Simulation summary

Task: estimate the r²SCAN result for Si3Ge (P-4m2) with Sb on 2.08% of the Ge sites (2.5×10²⁰ cm⁻³) (ordered alloy, periodic array of neutral dopants, at the undoped r2SCAN lattice, no spin-orbit coupling) (remark: the same calculation in HSE06 missed its lab check; the sampled k-points may miss some valleys).
Answer: optical effective mass (undoped host with as many electrons in jellium) 0.436 m_e and unscreened plasma energy (undoped host with as many electrons in jellium) 0.892 eV

Q: What does r²SCAN give for Bi-substituted 3C-SiC (F-43m) at a doping level of 1.5×10²¹ atoms/cm³ (3.12% of Si lattice positions) (without spin-orbit coupling, periodic arrangement of neutral dopant atoms, undoped bulk r2SCAN cell dimensions) (remark: the same calculation in HSE06 missed its lab check)?
A: The optical effective mass (undoped host with as many electrons in rigid bands) is 0.372 m_e and the unscreened plasma energy (undoped host with as many electrons in rigid bands) is 2.37 eV.

Task: estimate the LAK on r²SCAN geometries result for Si3Ge (P-4m2) with Al on 4.17% of the Si sites (1.5×10²¹ cm⁻³) (ordered alloy, periodic array of neutral dopants, site beside 2 Si and 2 Ge, at the undoped r2SCAN lattice, site symmetry mm2, no spin-orbit coupling) (remark: the same calculation in HSE06 missed its lab check; another form is close in energy, and other methods may prefer it).
Answer: optical effective mass (undoped host with as many holes in rigid bands) 0.389 m_e and unscreened plasma energy (undoped host with as many holes in rigid bands) 2.31 eV

Q: What does TASK on r²SCAN geometries give for N-substituted 3C-SiC (F-43m) at a doping level of 3.0×10²¹ atoms/cm³ (6.25% of C lattice positions) (without spin-orbit coupling, periodic arrangement of neutral dopant atoms, undoped bulk r2SCAN cell dimensions) (remark: the same calculation in HSE06 missed its lab check)?
A: The optical effective mass (undoped host with as many electrons in rigid bands) is 0.385 m_e and the unscreened plasma energy (undoped host with as many electrons in rigid bands) is 3.29 eV.

Task: estimate the HSE06 on r²SCAN+rVV10 geometries result for arsenic-doped 2H-WSe2 (P63/mmc) at a doping level of 6.7×10²⁰ atoms/cm³ (2.08% Se-site substitution) (layered bulk, neutral dopants in a periodic supercell, undoped r2SCAN+rVV10 lattice parameters, without SOC) (remark: this method missed its lab check).
Answer: optical effective mass (undoped host with as many holes in rigid bands) 0.778 m_e and unscreened plasma energy (undoped host with as many holes in rigid bands) 1.09 eV

Task: estimate the r²SCAN result for Si3Ge in the P-4m2 structure with 0.694% substitution of Si by Sb (2.5×10²⁰ cm⁻³) (ordered alloy, periodic array of neutral dopants, site beside 2 Si and 2 Ge, at the undoped r2SCAN lattice, site symmetry mm2, no spin-orbit coupling) (remark: the same calculation in HSE06 missed its lab check; another form is close in energy, and other methods may prefer it).
Answer: optical effective mass (undoped host with as many electrons in rigid bands) 0.435 m_e and unscreened plasma energy (undoped host with as many electrons in rigid bands) 0.892 eV

Task: estimate the r²SCAN result for Si3Ge in the P-4m2 structure with 3.12% substitution of Ge by Ga (3.8×10²⁰ cm⁻³) (ordered alloy, periodic dopants in charge state q = 0, undoped lattice parameters from r2SCAN, w/o SOC) (remark: the same calculation in HSE06 missed its lab check).
Answer: optical effective mass (undoped host with as many holes in rigid bands) 0.324 m_e and unscreened plasma energy (undoped host with as many holes in rigid bands) 1.27 eV

Q: What does HSE06 on r²SCAN geometries give for 3C-SiC (F-43m) with Al on 1.56% of the Si sites (7.6×10²⁰ cm⁻³) (periodic array of neutral dopants, at the undoped r2SCAN lattice, no spin-orbit coupling) (remark: this method missed its lab check)?
A: The optical effective mass (undoped host with as many holes in rigid bands) is 0.665 m_e and the unscreened plasma energy (undoped host with as many holes in rigid bands) is 1.25 eV.

Task: estimate the r²SCAN result for Ga-substituted 3C-SiC (F-43m) at a doping level of 1.5×10²¹ atoms/cm³ (3.12% of Si lattice positions) (without spin-orbit coupling, periodic arrangement of neutral dopant atoms, undoped bulk r2SCAN cell dimensions) (remark: the same calculation in HSE06 missed its lab check).
Answer: optical effective mass (undoped host with as many holes in rigid bands) 0.711 m_e and unscreened plasma energy (undoped host with as many holes in rigid bands) 1.71 eV

Task: estimate the r²SCAN result for Si3Ge (P-4m2) with As on 3.12% of the Ge sites (3.8×10²⁰ cm⁻³) (ordered alloy, periodic array of neutral dopants, at the undoped r2SCAN lattice, no spin-orbit coupling) (remark: the same calculation in HSE06 missed its lab check).
Answer: optical effective mass (undoped host with as many electrons in rigid bands) 0.432 m_e and unscreened plasma energy (undoped host with as many electrons in rigid bands) 1.10 eV

Task: estimate the TASK on r²SCAN+rVV10 geometries result for 2H-MoSe2 (P63/mmc) with 12.5% of the Mo atoms replaced by V (2.0×10²¹ cm⁻³) (layered bulk, neutral dopants in a periodic supercell, undoped r2SCAN+rVV10 lattice parameters, without SOC) (remark: the same calculation in HSE06 missed its lab check; the sampled k-points may miss some valleys).
Answer: optical effective mass (undoped host with as many holes in jellium) 1.03 m_e and unscreened plasma energy (undoped host with as many holes in jellium) 1.64 eV

Task: estimate the r²SCAN on r²SCAN+rVV10 geometries result for arsenic-doped 2H-MoSe2 (P63/mmc) at a doping level of 6.7×10²⁰ atoms/cm³ (2.08% Se-site substitution) (layered bulk, neutral dopants in a periodic supercell, undoped r2SCAN+rVV10 lattice parameters, without SOC) (remark: the same calculation in HSE06 missed its lab check; the sampled k-points may miss some valleys).
Answer: optical effective mass (undoped host with as many holes in jellium) 1.00 m_e and unscreened plasma energy (undoped host with as many holes in jellium) 0.961 eV

Task: estimate the TASK on r²SCAN geometries result for Te-substituted 3C-SiC (F-43m) at a doping level of 3.0×10²¹ atoms/cm³ (6.25% of Si lattice positions) (without spin-orbit coupling, periodic arrangement of neutral dopant atoms, undoped bulk r2SCAN cell dimensions) (remark: the same calculation in HSE06 missed its lab check).
Answer: optical effective mass (undoped host with as many electrons in rigid bands) 0.434 m_e and unscreened plasma energy (undoped host with as many electrons in rigid bands) 4.39 eV

Q: What does LAK on r²SCAN geometries give for heavily doped Si (Fd-3m) with As substituting for 0.781% of the host atoms (3.9×10²⁰ cm⁻³) (without spin-orbit coupling, periodic arrangement of neutral dopant atoms, undoped bulk r2SCAN cell dimensions) (remark: the same calculation in HSE06 missed its lab check)?
A: The optical effective mass (undoped host with as many electrons in rigid bands) is 0.341 m_e and the unscreened plasma energy (undoped host with as many electrons in rigid bands) is 1.25 eV.